[r2SCAN] cubic CoSi2 in Fm-3m, cleavage fracture on a (111) plane decorated with P_Si substitutional defects, fluorite-type structure, 2.05 P per nm² or 1 per 4 primitive cells of the plane, neutral cell, cut between atomic planes 1.53 Å apart, with Si outermost on both sides: unrelaxed separation energy at an opening displacement of 0.25 Å = 0.410 J/m2, unrelaxed separation energy at an opening displacement of 0.4 Å = 0.838 J/m2, unrelaxed separation energy at an opening displacement of 0.45 Å = 0.983 J/m2, unrelaxed separation energy at an opening displacement of 0.65 Å = 1.535 J/m2, unrelaxed separation energy at an opening displacement of 0.9 Å = 2.109 J/m2, unrelaxed separation energy at an opening displacement of 1.4 Å = 2.767 J/m2
[r2SCAN] hexagonal WC in P-6m2, cleavage fracture on (01-12) planes, WC-type structure, cut between atomic planes 0.41 Å apart, with C outermost on one side and W on the other (remark: r2SCAN probably overstates the clean faces' magnetism): unrelaxed separation energy at an opening displacement of 0.15 Å = 0.386 J/m2, unrelaxed separation energy at an opening displacement of 0.3 Å = 1.306 J/m2, unrelaxed separation energy at an opening displacement of 0.45 Å = 2.481 J/m2, unrelaxed separation energy at an opening displacement of 0.53 Å = 3.145 J/m2, unrelaxed separation energy at an opening displacement of 0.6 Å = 3.726 J/m2, unrelaxed separation energy at an opening displacement of 0.8 Å = 5.306 J/m2
[r2SCAN] hexagonal TaN in P-6m2, cleavage fracture on a (10-10) plane decorated with Ru_Ta substitutional defects, WC-type structure, 2.95 Ru per nm² or 1 per 4 primitive cells of the plane, neutral cell, cut between atomic planes 1.70 Å apart, with N outermost on one side and Ta on the other (remark: r2SCAN probably overstates the clean faces' magnetism): unrelaxed cleavage energy at full separation = 5.586 J/m2